DFT results

With r²SCAN, we obtain for monoclinic Ca2La3Rh2 (C2/m) a C11 of 45.0 GPa, a C12 of 26.7 GPa, a C13 of 17.7 GPa, a C22 of 74.6 GPa, a C23 of 29.0 GPa and a C33 of 46.4 GPa.

With r²SCAN, we obtain for orthorhombic Y2GaAlGe (Pmmn) an electric field gradient Vzz at Y of -2.92 ×10²¹ V/m², an Y quadrupolar asymmetry parameter ηQ of 0.52, an electric field gradient Vzz at Ga of 6.55 ×10²¹ V/m², a Ga quadrupolar asymmetry parameter ηQ of 0.02, a magnitude of CQ(Ga) of 27.1 MHz and a position of the highest-frequency peak in the gallium NQR spectrum of 13.5 MHz.

With HSE, we obtain for Rb2CuCl5 (I4mm) a theoretical minimum direct band gap of 1.32 eV and a theoretical electronic band gap Eg with SOC included of 1.11 eV.

With HSE, we obtain for tetragonal AuAlSe2 (P42/m) a theoretical band gap Eg of 3.40 eV.